{"compound": "PtRu2GaAl2", "space_group": "Cmmm", "system": "(100) surface, 10.6 Å film", "method": "PBE", "DOS at E_F [states/eV per atom]": 0.428}
{"compound": "B20 NiSi (110) surface", "space_group": "P213", "system": "9.5 Å thick layer", "method": "PBE", "DOS at E_F [states/eV per atom]": 0.389}
{"compound": "fcc Ni (001) surface", "system": "21.1 Å thick layer", "method": "PBEsol", "remark": "doubtful", "DOS at E_F [states/eV per atom]": 1.841}
{"compound": "TaSnSe4", "space_group": "P2/m", "system": "two-dimensional crystal, number of layers: 2", "method": "LDA", "DOS at E_F [states/eV per atom]": 0.440}
{"compound": "RhCo (010) surface", "space_group": "Amm2", "system": "7.4 Å thick layer", "method": "PBE", "DOS at E_F [states/eV per atom]": 1.567, "DOS spin polarization near E_F [%]": -32.55, "maximum site-projected spin moment [μ_B]": 1.982}
{"compound": "PdAg2", "space_group": "Immm", "system": "(001) surface, 4.3 Å film", "method": "PBE", "DOS at E_F [states/eV per atom]": 0.372}
{"compound": "TaS2", "space_group": "R-3m", "method": "rSCAN", "DOS at E_F [states/eV per atom]": 0.460, "average electron speed at the Fermi level [10⁵ m/s]": 6.397}
{"compound": "LuS (10-10) surface", "space_group": "P63/mmc", "system": "18.8 Å thick layer", "method": "r2SCAN", "remark": "doubtful", "DOS at E_F [states/eV per atom]": 0.546}
{"compound": "WMoTe4", "space_group": "Pmn21", "system": "sheet, 4 layers", "method": "LDA", "DOS at E_F [states/eV per atom]": 0.204}
{"compound": "YCl", "space_group": "R-3m", "method": "LDA", "DOS at E_F [states/eV per atom]": 1.998, "average electron speed at the Fermi level [10⁵ m/s]": 0.954}
{"compound": "TaNbSe8", "space_group": "P422", "system": "(110) surface, 12.5 Å film", "method": "PBEsol", "remark": "doubtful", "DOS at E_F [states/eV per atom]": 0.245}
{"compound": "ZrTa", "space_group": "Cmmm", "method": "PBE", "DOS at E_F [states/eV per atom]": 1.696, "average electron speed at the Fermi level [10⁵ m/s]": 4.179}
{"compound": "bcc In (111) surface", "system": "7.7 Å thick layer", "method": "LDA", "remark": "doubtful", "DOS at E_F [states/eV per atom]": 0.441}
{"compound": "SnCuO2", "space_group": "P4mm", "system": "two-dimensional crystal, number of layers: 2", "method": "LDA", "DOS at E_F [states/eV per atom]": 0.288}
{"compound": "HgPb2Sn (010) surface", "space_group": "Cm", "system": "3.4 Å thick layer", "method": "PBEsol", "remark": "doubtful", "DOS at E_F [states/eV per atom]": 0.396}
{"compound": "WC-type MoN", "space_group": "P-6m2", "system": "(11-20) surface, 5.7 Å film", "method": "PBEsol", "DOS at E_F [states/eV per atom]": 0.432}
{"compound": "RuNiGe2", "space_group": "P21", "method": "r²SCAN+rVV10", "DOS at E_F [states/eV per atom]": 0.126}
{"compound": "PbSi9 (11-20) surface", "space_group": "R3m", "system": "7.9 Å thick layer", "method": "r2SCAN", "DOS at E_F [states/eV per atom]": 0.255}
{"compound": "ScNbC2 (11-20) surface", "space_group": "R-3m", "system": "8.0 Å thick layer", "method": "PBE", "remark": "doubtful", "DOS at E_F [states/eV per atom]": 0.388}
{"compound": "Si2CGe (11-20) surface", "space_group": "R3m", "system": "6.7 Å thick layer", "method": "r2SCAN", "remark": "doubtful: the cells may differ in a second way, such as a distortion that only some of them made, so their differences needn't come from the stated change", "DOS at E_F [states/eV per atom]": 0.170}
{"compound": "Co (111) surface", "space_group": "Fm-3m", "system": "14.2 Å thick layer", "method": "PBEsol", "DOS at E_F [states/eV per atom]": 1.254, "DOS spin polarization near E_F [%]": -74.37, "maximum site-projected spin moment [μ_B]": 1.780}
{"compound": "Ca2InN", "space_group": "Cmcm", "method": "PBE", "remark": "doubtful", "DOS at E_F [states/eV per atom]": 0.274}
{"compound": "Hf2CoNi3Si4 (010) surface", "space_group": "Cm", "system": "3.7 Å thick layer", "method": "r2SCAN", "remark": "doubtful: the cells may differ in a second way, such as a distortion that only some of them made, so their differences needn't come from the stated change", "DOS at E_F [states/eV per atom]": 0.468}
{"compound": "SbGaSe2Te", "space_group": "R3m", "system": "two-dimensional crystal, number of layers: 3", "method": "PBE+D3(BJ)", "DOS at E_F [states/eV per atom]": 0.139}